Compound & Space group & Case & experimental value & Functional & Remark & Result \\
\hline
tetragonal SbGa2AlN4 & #111 & - & - & PET-MAD-S 1.6 (machine-learned potential) & - & formation energy -0.28 eV/atom \\
rhombohedral InAlSb2 & #160 & under 0.5 GPa pressure & - & DFT (PBE) & - & lowest optical phonon at the zone centre (negative if imaginary) 39.72 cm⁻¹ \\
hexagonal lanthanum(III) oxide & #164 & -3% biaxial (0001) strain at constant perpendicular cell length & La2O3 (C-form, Ia-3): optical gap 5.6 eV (film, onset of strong absorption, UV absorption edge) & DFT (PBE) & - & calculated smallest direct gap 3.945 eV \\
hexagonal Ti3Co3GeSi2 & #174 & - & - & DFT (r2SCAN) & - & density of states within about 0.2 eV of the Fermi level 0.616 states/eV per atom; spin polarisation near the Fermi level 11.57 %; largest spin moment on one atom 0.434 μB \\
cubic Ir3Pt & #221 & - & - & MACE-MPA-0 (machine-learned potential) & - & shear modulus (Hill average) 172.5 GPa; Young's modulus (Hill average) 449.0 GPa; elastic constant C11 565.5 GPa; elastic constant C12 282.0 GPa; elastic constant C44 196.8 GPa; Poisson's ratio (Hill average) 0.301 \\
Cs2NaCoF6 & Fm-3m & -1% uniaxial strain along [111] & - & PET-OMat-S (machine-learned potential) & - & energy relative to the unstrained cell 0.314 meV/atom; uniaxial stress, positive in tension -0.590 GPa \\
orthorhombic HfNbTi2O8 & #35 & under 2.5 GPa pressure & - & DFT (PBEsol) & - & lattice constant a 6.592 Å; lattice constant b 6.661 Å; lattice constant c 6.064 Å; density 6.175 g/cm³; mean distance to the nearest neighbour 1.973 Å; shortest distance from O to its first shell of neighbours 1.932 Å \\
tetragonal Mn2PtPd & #123 & - & - & revPBE & not the ground state & calculated band gap 0.00 eV \\